Calculated properties

## amorphous InGaZnO4 with 6.9 OH per nm², reaction O-H* + O-SiHCl2* → (O)2SiHCl* + HCl (later ligand exchange; following O-H* + SiHCl3 → O-SiHCl2* + HCl; the grafted Si is bonded to one O of the surface), 1.16 nm² cell
r²SCAN+rVV10 results
remark: one patch of a glass that a learned potential made; the saddle covers only part of the step
zero-point energy correction to the activation energy: 0.02 eV

## the gas-phase ion-pair formation e⁻ + InMe2Cl → InMe2⁺ + Cl⁻ + e⁻
CCSD(T)//ωB97X-D3(BJ) results
remark: not checked against measurements
Eth (thermochemical, 0 K): 6.65 eV

## free-standing ZrO2 slab (parent phase: polar orthorhombic Pca21, orientation: (011), cation layers: 6), polar c axis, 38 Å² surface cell with 3 H2O adsorbed per face and 1 H⁺ moved from the P+ face to the P− face
HSE06 on r²SCAN+rVV10 geometries results
remark: this method missed its lab check; sensitive to the arrangement of H; the k-mesh can miss a band edge
ionization energy from the bulk VBM at the positive polar surface: 7.26 eV
ionisation energy from the bulk band edge (polarisation's negative face): 6.89 eV

## gaseous SiCpF2, name: (cyclopentadienyl)difluorosilicon
ωB97M-V without VV10//ωB97X-D3(BJ) results
electric dipole moment: 1.90 D